Simulation summary

r2SCAN on r2SCAN+rVV10 geometries run on F-doped 2H-WSe2 (P63/mmc) with 2.08% of Se sites substituted (6.7×10²⁰ cm⁻³), bulk van der Waals crystal, ordered neutral dopants, lattice fixed at undoped-host r2SCAN+rVV10 values, m (Cs) site, without spin-orbit coupling (remark: not checked against measurements; another form is close in energy, and other methods may prefer it) finished: total magnetic moment per dopant = 1 μB, F local moment = 0.04 μB, magnetic moment on the ligands of F = 0.73 μB
PBEsol ΔSCF on r2SCAN+rVV10 geometries run on clean (111) surface of Cu2O, surface O atom (bonded to 3 Cu, and to Ga of the adsorbate; 0.3 Å below the adsorbate-free surface's top heavy atom) beside reacted GaMe3 (split into C2H6Ga (on O) and CH3O (with O from the slab, with no bond to the surface)), surface coverage 0.81 nm⁻² (remark: its lab check passed, but had no case like this; another termination may be more stable; the surface is metastable, as it has a lower form; includes a rearrangement of the slab; other products may be lower) finished: O 1s core ionization energy (relative to the vacuum level of the surface with no adsorbate, calibrated using one experimental peak) = 536.00 eV, O 1s chemical shift referenced to the substrate's own O 1s line = -0.01 eV
r2SCAN+rVV10 run on ferroelectric Pca2_1 Hf0.5Zr0.5O2(001) film sandwiched between Ta-terminated TaN(111) electrodes under short-circuit conditions, 8 cation planes thick, ordered alloy, rock-salt TaN strained to fit the film, abrupt single-domain model, polarization counted from cubic fluorite, with 1/2 O removed for each outermost cation at its top interface, polarized away from the top interface, planes counted from the interface that the polarization points away from (remark: not checked against measurements; an electrode reconstructed) finished: cation–anion polar displacement along the film normal in cation plane 2 = 0.29 Å, cation–anion polar displacement along the film normal in cation plane 3 = 0.31 Å, cation–anion polar displacement along the film normal in cation plane 4 = 0.31 Å, cation–anion polar displacement along the film normal in cation plane 5 = 0.31 Å, cation–anion polar displacement along the film normal in cation plane 6 = 0.32 Å, cation–anion polar displacement along the film normal in cation plane 7 = 0.31 Å
PBEsol on r2SCAN geometries run on single Ir interstitial in low-density amorphous SiO2, q = +2, EF = Eg/2 above the VBM, average of the lowest-energy sites of all cells (remark: not checked against measurements; the glass is a bond-switching model) finished: E_sol vs. bulk Ir = 8.34 eV, solution energy referenced to the isolated Ir atom = -0.04 eV
r2SCAN meta-GGA run on non-crystalline In-Ga oxide of metal composition In:Ga = 1:1, O atom (bonded to 2 In and 1 Ga; 3.92 Å from the defect) at interstitial H (charge +1; as a hydroxyl; nearest metals Ga at 2.3 Å, Ga at 2.4 Å, Ga at 2.7 Å, Ga at 2.8 Å and In at 2.9 Å) (remark: not checked against measurements; a learned potential made the glass; without the cell's charged background, about 0.2 eV higher per unit of positive charge; with the core hole its sign may differ) finished: initial-state contribution to the O 1s binding energy shift from the average over O atoms in the defect-free film = 0.31 eV, O 1s binding energy shift without final-state effects, relative to the same atom in the absence of the defect = 0.10 eV
r2SCAN meta-GGA run on GaAs (F-43m) with Tl on 6.25% of the Ga sites (1.4×10²¹ cm⁻³), periodic array of neutral dopants, at the undoped r2SCAN lattice, no spin-orbit coupling (remark: not checked against measurements) finished: ratio of doped to pristine conduction band velocity where EF would lie with one electron per dopant, corrected for the array's zone folding = 1, unfolded conduction band (CB) weight at the Fermi level for an electron density equal to the dopant density = 95 %, Tl-derived fraction of the conduction band (CB) at the nominal Fermi level for one electron per impurity = 7.3 %, percentage contribution of the replaced atom to the undoped conduction band, at the level it would fill to if each dopant gave one electron = 3.9 %
ωB97X-D3(BJ) run on the transition state of the gas-phase ligand exchange Ta(N(CH3)2)5 + SiH2Cl2 → TaH(N(CH3)2)4 + SiHCl2N(CH3)2, singlet path, step 2 of 2 finished: imaginary frequency magnitude = 118 cm-1, bond length d_Ta–Si of the additional bond between the two reacting species = 2.88 Å, Ta–Si Mayer BO (additional inter-reactant bond) = 0.21, bond length d_N–Si of the additional bond between the two reacting species = 2.54 Å, N–Si Mayer BO (additional inter-reactant bond) = 0.24, q_Hirshfeld (first reactant fragment) = 0.29 e
r2SCAN+rVV10 with PBEsol's Born charges and ε∞ run on anatase TiO2 with 2 Ga for Ti and 1 O vacancy in 24 formula units, lowest arrangement found, stress-free, space group Pm, the ideal anatase cell's axes a ≤ b, single domain at 0 K and fixed strain (remark: this method missed its lab check) finished: b-axis relative permittivity between −1 and +1 MV/cm = 51.7, electric-field-induced polarisation at 1 MV/cm along the stiffer of +b and −b = 4.49 μC/cm², stored energy density at 1 MV/cm along the b axis for the stiffer field polarity = 2.24 J/cm³, induced polarization along b at 1 MV/cm for the field polarity with the larger response = 4.50 μC/cm², dielectric energy density at 1 MV/cm applied in the more easily polarised sense of the b axis = 2.24 J/cm³
HISS run on Ga dangling bond (backed by two As and one O) with Mg in place of the Ga near the interface of Al2O3 on cation-terminated In0.5Ga0.5As(001), 0.4 Å into the In0.5Ga0.5As from interface 1, its upper cation-terminated (001) face against Al2O3 (remark: one site in one model; shallow levels aren't counted) finished: sole stable charge state within the In0.5Ga0.5As band gap = 0.00 e
r2SCAN+rVV10 run on regular Si–O bond near the SiO2/4H-SiC interface on the polar faces, model 3, 0.2 Å into the amorphous SiO2 from interface 1, the Si face, (0001), of 4H-SiC against SiO2, total charge 0, reaction: Si-O + HF → Si-F + H-O (remark: one path at one site in one model; not checked against measurements) finished: forward activation energy = 0.74 eV, ETS − EFS = 1.56 eV, energy of reaction (final minus initial state) = -0.82 eV
rev-vdW-DF2 run on F_ad on the (110) face of Rh, 1.6 fluorine atoms per square nanometre, energetically most favourable site finished: F height above the topmost atoms of the clean surface = 1.67 Å, F–Rh nearest-neighbour distance = 2.12 Å, net charge on fluorine (Bader partitioning) = -0.61 e
rev-vdW-DF2 run on CH3N(CH3)CH2C(CH3)O adsorbed on the Al/Cu-terminated (001) surface of η2-CuAl, indexed with b < c < a finished: change in zero-point vibrational energy (ZPVE) upon adsorption = 0.07 eV, net Bader charge of the adsorbate = -1.58 e, adsorbate-induced work function change, one adsorbate per 1.23 nm² = -0.48 eV, highest adsorbate normal-mode frequency (harmonic approximation) = 3051 cm-1
HSE06 hybrid DFT run on HfO2 (Pca2_1, no. 29), H interstitial next to Y at the Hf position, charge +1, spin 1/2, about C1 symmetry, nucleus: H with 1 O at 0.97 Å, 2 Hf at 2.42 Å and 1 Y at 2.75 Å, part of the defect, 2.98 Å from the atom with the most spin (remark: the electron may be partly the host's own) finished: isotropic hyperfine constant a of the ¹H nucleus = -0.07 MHz, axial component b of the ¹H hyperfine tensor (with A∥ = a + 2b) = 2.34 MHz, Voronoi atomic spin population ρ = -0.002 electrons
PBEsol on HSE06 geometries run on cubic Y2O3, Zn at the Y position, charge 0, spin 1/2, on the Y site with 6 O at a mean 2.28 Å, about C1 symmetry, nucleus: Y with 6 O at 2.22 to 2.33 Å, 2.33 Å from the atom with the most spin (remark: a lower, rearranged state exists; the isotropic part lacks core polarization) finished: ⁸⁹Y isotropic hyperfine coupling constant = 4.95 MHz, ⁸⁹Y dipolar hyperfine coupling constant T (A∥ = A_iso + 2T) = -0.13 MHz
r2SCAN+rVV10 run on initially bare tetragonal SrTiO3(001), TiO2-ended, after adsorbing 2.5 HBr per nm², 1.21 nm² cell (remark: a rebuilt layer, which a real surface needn't reach) finished: mean QTAIM (Bader) atomic charge in the starting surface, surface O subsequently bonded to 1 added H = -1.25 e, mean Bader charge of surface O bonded to 1 added H, after modification = -1.29 e, mean length of the intact back bonds to Sr, Ti before the modification (surface O bonded to 1 H of the added atoms) = 2.311 Å, mean length of the intact back bonds to Sr, Ti after the modification (surface O bonded to 1 H of the added atoms) = 2.533 Å
r2SCAN+rVV10 run on amorphous GeS2, one triplet O2 molecule, at one cell's bottleneck, centred 2.62 Å from the nearest atom of the undisturbed glass, closest contact O to S 2.84 Å (remark: a learned potential made the glass; the search can miss sites where the gas takes an electron or reacts; the top is approximate, as no saddle converged) finished: diffusion jump length λ = 8.3 Å, largest net atomic displacement in the glass network on barrier crossing = 0.2 Å, single-hop migration barrier from the shallower site (coarser settings) = 0.35 eV, diffusion barrier of that individual hop from its more stable site, with coarser settings = 0.48 eV